Computed values

* a free-standing (110) film of 10 cation layers cut from rock salt (Fm-3m) MgO, 2×2 cell, with 2 × (O replaced by 2 F) on each face per 50 Å² cell: r²SCAN+rVV10 (remark: not checked against measurements) percent change in the distance between cation planes 1 and 2 with respect to the bulk (counting inward from each surface and averaging the two) 1.1 %, percent change in the distance between cation planes 2 and 3 with respect to the bulk (counting inward from each surface and averaging the two) -0.5 %, percent change in the distance between cation planes 3 and 4 with respect to the bulk (counting inward from each surface and averaging the two) 0.6 %, percent change in the distance between cation planes 4 and 5 with respect to the bulk (counting inward from each surface and averaging the two) -0.3 %, percent change in the distance between cation planes 5 and 6 with respect to the bulk (counting inward from each surface and averaging the two) 0.4 %
* Br2 adsorbed on hydroxylated anatase TiO2(001), with 4.7 terminal OH per nm², coverage 0.78 per nm², intact: ωB97M-V//r²SCAN+rVV10 (remark: not checked against measurements; the real surface's reconstruction is left out) adsorption energy (negative if bound) -0.28 eV
* cubic Y2O3 in Ia-3, Ge on Y's site, in its lowest form at each charge: r²SCAN (remark: not checked against measurements) trace of the relaxation volume tensor for q = -1, EF at the VBM 5.6 Å³, relaxation volume in charge state -1 with the Fermi level at the conduction band minimum 1.2 Å³, lower bound over defect orientations of the formation energy change per unit tensile biaxial strain in the (001) plane, charge -1, Fermi level at VBM -71 meV/%, maximum dE_f/dε over defect orientations for biaxial tensile strain in the (001) plane, q = -1, EF at the VBM -22 meV/%, strain derivative of the defect formation energy for uniaxial stress along [110] (tensile strain positive), charge state -1, EF at the VBM, minimum over defect orientations -38 meV/%, maximum strain derivative of the defect formation energy over orientations, uniaxial tension along [110], charge state -1, Fermi level at the VBM 11 meV/%
* clean W(110) surface, MoCl5 adsorbed on a full inhibitor layer of diethyl sulfide (bound by Et2S → C2H5S* + C2H5*; 2.7 per nm²), less one molecule per cell,, 1.48 nm² periodic slab model: r²SCAN+rVV10 (remark: the inhibitors move aside, over an unknown barrier) shortest adsorbate–surface Cl–W distance (Cl of the adsorbate, W of the surface) 2.46 Å, shortest adsorbate–surface Mo–W distance (Mo of the adsorbate, W of the surface) 2.68 Å, elevation of the precursor's Mo above the highest non-hydrogen atom of the undisturbed layer -2.0 Å, Q_Bader(adsorbate) -1.89 e
* H₃PO₄ + Nb(O)(OH)₂(ONb(O)(OH)₂) → P(O)(OH)₂(ONb(O)(OH)₂) + Nb(O)(OH)₃ (in aqueous solution), 1 M undissociated species in pure water, implicit solvent only: DLPNO-CCSD(T)/CBS//B3LYP-D4 plus ωB97M-V/SMD solvation (remark: checked against only a few measurements) free energy of reaction ΔGr (T = 25 °C) 5.4 kJ mol⁻¹
* OH-terminated amorphous SiO₂ (4.1 OH nm⁻²), (cyclopentadienyl)tris(dimethylamido)hafnium adsorbed on a full inhibitor layer of benzotriazole (bound by benzotriazole + OH* → C6H4N3* + H2O; 2.1 per nm²), less one molecule per cell,, 1.45 nm² periodic slab model: ωB97M-V//r²SCAN+rVV10 (remark: not checked against measurements; one patch of a glass that a learned potential made; the reference layer relaxed to a lower form; the slab has a lower form) energy of molecular adsorption, with negative values meaning bound -1.10 eV
* melt-quenched amorphous InGaZnO₄ (quench rate 3 K/ps), O atom (neighbours Zn at 1.91 Å (which has 4 O), Zn at 1.93 Å (4 O), In at 2.12 Å (5 O); H at 2.28 Å; 2.28 Å from the defect) at interstitial H (charge 0; as H on metal; nearest metals Zn at 1.7 Å, In at 2.4 Å, Ga at 2.5 Å, Ga at 2.6 Å and In at 3.0 Å): HSE06 on r²SCAN geometries (remark: a learned potential made the glass; this form is never the stable one in HSE06) s contribution to the local spin moment in the PAW sphere 0.006 electrons, spin-up minus spin-down p occupancy of the atom's PAW sphere 0.173 electrons
* dissociative electron ionisation of an isolated RuF₃Cl molecule into RuF₃⁺, atomic chlorine and 2 outgoing electrons: ωB97M-V//ωB97X-D3(BJ) (remark: not checked against measurements; a ground state's spin is unsure) 0 K thermochemical threshold energy 12.92 eV